bare, unpassivated (110) RuAl, O atom (in C2H5O; bonded to C, and to Al and Ru of the surface) of reacted Si(OEt)4 (split into C6H15O3Si (on Al and Ru) and C2H5O (on Al and Ru)), coverage 1.00 per nm²; PBEsol ΔSCF on r²SCAN+rVV10 geometries (remark: its lab check passed, but had no case like this; other products may be lower); EB(O 1s) (EF = 0, calibrated to one experimental line): 531.33 eV
the gas-phase dissociative electron attachment e⁻ + CH2FCF2 → CH2=CF2 + F⁻, parent molecule: 1,1,2-trifluoroethyl radical; r²SCAN-D4//ωB97X-D3(BJ) (remark: not checked against measurements); thermodynamic threshold (T = 0 K): -1.12 eV
cubic diamond (carbon), substitutional Os, net spin 0 μB at charge 0 and 1 μB at charge -1; DD-r²SCAN + one-dimensional multiphonon theory with HSE06 coupling (remark: from an extrapolated curve; such values missed their lab check badly, and real capture can be far faster); direct multiphonon electron capture cross-section at 300 K, charge state 0: 1.1e-14 cm²
a-SiO2 with an OH site density of 4.1 sites/nm², inhibitor layer of (dimethylamino)dimethyl(octyl)silane (bound by SiMe2(nOct)(NMe2) + H* → SiC10H23* + C2H7N), 1.45 nm² cell; rev-vdW-DF2//r²SCAN+rVV10 (remark: r2SCAN+rVV10 missed its lab check on layers' densities and losses; one patch of a glass that a learned potential made; the slab has a lower form); saturation coverage θ_sat (filled until no sites remain or further molecules gain over 0.6 eV less than the first): 2.8 molecules per nm²
bare, unpassivated (-111) surface of the monoclinic polymorph of HfO2, surface Hf atom (bonded to 6 O, and to O of the adsorbate; 1.4 Å below the adsorbate-free surface's top heavy atom) beside intact adsorbed MoO2Cl2, coverage 0.76 per nm²; PBEsol ΔSCF on r²SCAN+rVV10 geometries (remark: its lab check passed, but had no case like this; its calibration, in a metal, may not carry over; less sure for a transition metal in a compound); binding energy Eb of the hafnium 4f7/2 level with respect to the vacuum level of the surface without adsorbates (calibrated to one measured line): 21.18 eV
otherwise H-terminated 4H-SiC(0001) with bilayer steps, reaction SiH3* + H* → SiH2* + H2(g) (elimination from an adsorbed fragment; the group's H leaves with the other site's H, and its Si atom bonds to that site) at an atom of a step's edge and the lower terrace's nearest (C-SiH3 and Si-H), 2.62 nm² cell; r²SCAN+rVV10 (remark: not checked against measurements); E_rxn to fully separated products: 0.72 eV; surface reaction energy excluding product desorption: 0.69 eV; desorption energy of the gaseous product: 0.03 eV
non-crystalline InGaZnO4, O atom (bonded to 1 In, 1 Ga and 2 Zn; 2.52 Å from the defect) at an O vacancy (charge 0; the missing O was bonded to 3 In and 1 Zn; nearest metals In at 1.3 Å, In at 2.1 Å, Zn at 2.2 Å, In at 2.9 Å and Ga at 3.0 Å); LAK on r²SCAN geometries (remark: such values missed their lab check; a learned potential made the glass); ¹⁷O quadrupole coupling constant (C_Q): -2.08 MHz
cyclo[C(CH3)(SiH3)CHCHCHCH] adsorbed on Sc/Si-terminated ScSi(010) (axes c < a < b); RPBE//rev-vdW-DF2 (remark: the same calculation in rev-vdW-DF2 missed its lab check on binding energies; the program warned about an electronic state); harmonic free energy of adsorption at 10 Pa and 200 °C: 0.61 eV; harmonic free energy of adsorption at 10 Pa and 300 °C: 0.91 eV; harmonic free energy of adsorption at 10 Pa and 400 °C: 1.20 eV
Mo(CO)6 adsorbed on Si(111), with one H on each top Si atom, coverage 0.87 per nm², intact; HSE06-D3//r²SCAN+rVV10 (remark: not checked against measurements); adsorbate binding energy Eb (more negative = stronger binding): -0.42 eV
bare (0001)-oriented Ru, band of the O-C stretch of CH3 bonded to O (mixed with the skeletal bend at Ru bonded to O and 9 Ru; one mode per cell) at the reacting site before the step OMe* + H* → MeOH (earlier: MeOH dissociates at a bond to H), 1.0 nm² cell; rev-vdW-DF2; average interatomic distance in the bonds that stretch: 1.438 Å
marcasite-type RuP2 in Pnnm; rev-vdW-DF2; nearest-neighbor P-P distance: 2.250 Å; nearest P–Ru separation: 2.356 Å; nearest-neighbor Ru-Ru distance: 2.897 Å
InMe3 adsorbed on bare CoSi2(111), ending in a Si-Co-Si trilayer, coverage 0.91 per nm², reacted: split into InCH3 (on Co and Si), CH3 (on Co and Si) and CH3 (on Si), 2 In-C bonds opened; vdW-DF2 (remark: not checked against measurements; other products may be lower); reactive chemisorption energy, gas-phase reference (negative = exothermic): -2.54 eV